Computed values

FeSi3Ti4 (I4/mcm) by DFT (r2SCAN) => maximum local moment m_max 2.49 μ_B, saturation magnetization 0.00 T, absolute value of the spin polarization at E_F 0.0 %, E(lowest non-FM order) − E(FM) -27.6 meV per magnetic atom
C2Li2MgO6 (R3) by r2SCAN+rVV10 => net spin moment 0.00 Bohr magnetons per atom
AsBV2 (R-3m) by DFT (PBE) => shear modulus G 63 GPa, Young modulus 169 GPa
thallium indium disulfide (TlInS2) (C2/c) by DFT (r2SCAN) (remark: the crystal is unstable) => energy released on O2 uptake 4.01 eV per molecule
Ba4SbCl5 (Immm) by hybrid DFT (HSE06) => computed bandgap energy 1.88 eV
Fe8Ge (R-3) by DFT (r2SCAN) => cell volume per atom 11.9 Å^3/atom
Pb2Sb4Se3Te2 (R-3m) by DFT (PBE) => net spin moment 0.00 Bohr magnetons per atom
CuNaO6V2 (C2/c) by DFT (r2SCAN) => computed smallest direct band-gap energy E_g,dir 0.99 eV